First-principles data

Calculations on sulfur substituting for oxygen in palmierite-type strontium phosphate (6c site at fractional coordinates (0, 0, 0.33), growth optimized for forming this defect) with r2SCAN with HSE06 band edges yield a formation energy with Fermi level at valence band top (charge +2) of -1.84 eV, a formation energy with Fermi level at valence band top (charge +1) of -0.15 eV, a formation energy with Fermi level at valence band top (charge 0) of 1.30 eV, a formation energy with Fermi level at valence band top (charge -1) of 8.39 eV and a formation energy with Fermi level at valence band top (charge -2) of 13.90 eV.

With HSE06, we obtain for the (001) surface of SrCrF4 (I4/mcm) (ending in half a plane of Cr over 2 F, from the bulk band edges) an electron affinity of 1.83 eV.

Calculations on a phosphorus antisite on the indium site in ordered InAs0.5P0.5 (P-4m2) with r2SCAN+rVV10 with HSE06 band edges yield an emission width at 300 K (hole capture at charge +1) of 0.25 eV.

With HSE06, we obtain for a strontium vacancy in SrCa2O3 (P-3m1) a transition level above valence band (-1/-2) of 0.74 eV and a transition level below conduction band (-1/-2) of 4.26 eV.

With r2SCAN with HSE06 band edges, we obtain for interstitial Rh in ScRhF6 (R-3) a unpaired electrons (charge +3) of 0.00, a unpaired electrons (charge +2) of 1, a unpaired electrons (charge +1) of 2, a unpaired electrons (charge 0) of 1 and a unpaired electrons (charge -1) of 0.00.

Calculations on a phosphorus vacancy in MgBeSn2P4 (I-4) (in the growth limit that most favours this defect) with r2SCAN with HSE06 band edges yield a formation energy with Fermi level in mid gap of 1.56 eV.

With r²SCAN, we obtain for a CaLaFe2O6(001) slab (Pmn2_1) (top layer 2 O, then O, from the bulk band edges) an electron affinity of 4.95 eV.

With r²SCAN, we obtain for a SrHf(BO3)2(01-12) slab (R-3) (top layer O, then B, O, O and SrHf, from the bulk band edges) an ionization potential of 7.66 eV.

With r²SCAN, we obtain for a neutral Ir vacancy in Ir3Si (I4/mcm) (site 4a at 0 0 0.25, Ir-rich) a defect formation energy of 1.39 eV.

Calculations on Ag2ZnSnS4 (I-42m) with r²SCAN yield a volume of 22.9 Å³ per atom.

Calculations on lithium substituting for zinc in Zn4B6O13 (I-43m) with r2SCAN with HSE06 band edges (remark: further charges may be stable) yield an emission width at 300 K (electron capture at charge 0) of 0.91 eV.

Calculations on nitrogen substituting for sulfur in SrCuSF (P4/nmm) (in the growth limit that most favours this defect) with r2SCAN with HSE06 band edges yield a formation energy with Fermi level at valence band top (charge -1) of 5.07 eV.